Calculated properties

1. rhombohedral intermetallic La4AgZn2Al (10-10) (R-3m), 6.1 Å thin film: mBEEF workfunction 3.0 eV
2. monoclinic SrCaNi4F12 (strontium calcium nickel fluoride) (C2/m): TM V/N 13 A^3/atom
3. triclinic Zr10Mo10BC14 (P1): DFT (r2SCAN) unit-cell edge length a 7.316 angstrom, b lattice parameter 8.093 angstrom, c 8.450 angstrom
4. cubic intermetallic BaPdGa (001) (P2_13), 10.2 Å thin film: DFT (r2SCAN) ⟨dNN⟩ 2.668 angstrom, film thickness measured between the outermost atomic centers 8.698 angstrom, shortest interatomic distance d_min 2.402 angstrom
5. GeBiTe3 (P-31m), sheet, 1 layer: HSE06+D3(BJ) (remark: doubtful: it includes the strain energy of another functional's geometry) E_form 0.0 eV atom⁻¹
6. thortveitite-type Sc2Ge2O7 (C2/m), In substituting for Ge, 1 in 6: hybrid DFT (HSE06) unit-cell edge length a 6.478 angstrom, b lattice parameter 8.871 angstrom, c 5.078 angstrom, mean dopant-site bond length (CN = 4) 2.008 angstrom, ΔV_atom/V_atom 3.722 %
7. tetragonal In2GaAlAs4 (indium gallium aluminum arsenide) (P-4m2), neutral vacancy on the Ga sublattice (V_Ga), 32-atom simulation cell, with respect to the elemental phases: DFT (LDA) (remark: doubtful: it includes the strain energy of another functional's geometry) ΔEf 3.3 eV
8. monoclinic In6Ga2As5Sb3 (Pm), Te substitutional on Sb (Te_Sb) (next to 1 Ga and 3 In), substitution level 1/6: SG4 (remark: doubtful: it includes the strain energy of another functional's geometry) energy of substitution -0.2 eV
9. BaNiO3 (P63mc), Si substituting for Ni, 1 in 6: hybrid DFT (HSE06) computed largest spacing between adjacent energy levels near the Fermi level 3.160 eV, computed gap between the highest occupied and lowest unoccupied levels 3.160 eV
10. tetragonal intermetallic CrNi2 (001) (I4/mmm), 10.7 Å thin film: r²SCAN+rVV10 workfunction 4.5 eV
11. tetragonal Na10AsPO8Te2 (P-4m2): MACE-MPA-0+D3(BJ) (machine-learned potential) V/N 19 A^3/atom
12. trigonal intermetallic MgRh3In2 (10-10) (P-3m1), 15.5 Å thin film: MS-PBEl (remark: doubtful: it includes the strain energy of another functional's geometry) surface energy σ 1.9 J/m²
13. Ca2Cu3ZnGa4 (P-4m2), neutral Ca-on-Ga antisite (site 2 of 3), 30-atom cell: r²SCAN+D3(BJ)-ATM+SOC density of electronic states g(E) within roughly 0.4 eV on either side of the Fermi level 0.393 states/eV per atom
14. trigonal In2GaN3 (indium gallium nitride) (P31m): DFT (r2SCAN) median optical transition energy E_med 5.559 eV
15. orthorhombic intermetallic LiCeSn2 (Cmcm): hybrid DFT (HSE06) net spin moment 0.3 μB per atom
16. rhombohedral intermetallic Zn3Al (11-20) (R-3m), 8.4 Å thin film: TM workfunction 4.3 eV